| crystal | space group | case | method | result |
|---|---|---|---|---|
| Na4H8InBO8Cl2 | P-4m2 | - | PBEsol+D3(BJ) | computed band gap E_g 3.50 eV |
| Ca6Zn5Sn | Immm | (001) facet, d_slab = 7.7 Å | r2SCAN+D3(BJ) | E_surf 0.92 J/m² |